ordered Mg<sub>0.2</sub>Zn<sub>0.8</sub>Se (No. 82), temperature: 300; r²SCAN+rVV10; κ<sub>L</sub>,c(300 K) from DFT (r2SCAN) + phonon BTE 13.11 W m⁻¹ K⁻¹
La<sub>2</sub>MgGeO<sub>6</sub> (No. 14), temperature: 300; r2SCAN meta-GGA; κ<sub>L</sub>,c(300 K) from DFT (r2SCAN) + phonon BTE 2.85 W m⁻¹ K⁻¹
ordered BeTe<sub>0.75</sub>Se<sub>0.25</sub> (No. 121), temperature: 300; r²SCAN+rVV10; κ<sub>L</sub>,c(300 K) from DFT (r2SCAN) + phonon BTE 41.13 W m⁻¹ K⁻¹
Sr2PdO3 (C2/c), temperature: 300, grain: 20; r2SCAN meta-GGA; κ<sub>L</sub>,c(300 K) from DFT (r2SCAN) + phonon BTE 2.29 W m⁻¹ K⁻¹
La<sub>3</sub>YO<sub>6</sub> (No. 148), temperature: 300; r2SCAN meta-GGA; κ<sub>L</sub>,c(300 K) from DFT (r2SCAN) + phonon BTE 6.52 W m⁻¹ K⁻¹
CdZn<sub>2</sub>O<sub>3</sub> (No. 36), temperature: 300, grain: 20; r2SCAN meta-GGA; κ<sub>L</sub>,c(300 K) from DFT (r2SCAN) + phonon BTE 13.56 W m⁻¹ K⁻¹
AgCdAlTe<sub>3</sub> (No. 122), temperature: 300; r²SCAN+rVV10; κ<sub>L</sub>,c(300 K) from DFT (r2SCAN) + phonon BTE 1.42 W m⁻¹ K⁻¹
NaYSe<sub>2</sub> (No. 166), temperature: 300; r2SCAN meta-GGA; κ<sub>L</sub>,c(300 K) from DFT (r2SCAN) + phonon BTE 1.74 W m⁻¹ K⁻¹